Calculated properties

Within r2SCAN, the (10-2) surface of Nb2V3Si4 (P21/c) is found to have a surface energy of 2.3 J/m².

Within r2SCAN, the (0001) face of Zr$_5$GaSb$_3$ (P6$_3$/mcm) is found to have a surface energy of 1.5 J/m².

The (1 0 0) face of TaRu$_2$ (Pnma) was studied in r2SCAN+rVV10, where its surface energy equals 3.4 J/m².

Within r2SCAN+rVV10, the (0 1 0) face of Sc$_5$Sb$_4$Se (Immm) is found to have a surface energy of 0.7 J/m².

The (21-31) face of InSnBr$_3$ (R3c) was studied in r2SCAN+rVV10, where its surface energy equals 0.2 J/m².

The (1 1 2) face of AgFeV$_2$O$_7$ (P-1) was studied in r2SCAN, where its surface energy equals 0.5 J/m².

Within r2SCAN+rVV10, the (0 1 0) face of Ca$_2$SiSe$_4$ (Pnma) is found to have a surface energy of 0.7 J/m².

The (11-22) surface of Ti5Sn3O (P63/mcm) was studied in r2SCAN, where its surface energy equals 1.3 J/m².